First-principles data

compound; symmetry; theory; remark; result
orthorhombic InGa₃N₄; Pmn2₁; a fit to the RPA's screening (on r2SCAN's bands); -; inverse screening length 1.38 Å⁻¹
cubic Nb₆PdZn; Pm3̄; r2SCAN+rVV10; the magnetic order is undecided; magnetization M 0.13 μB/atom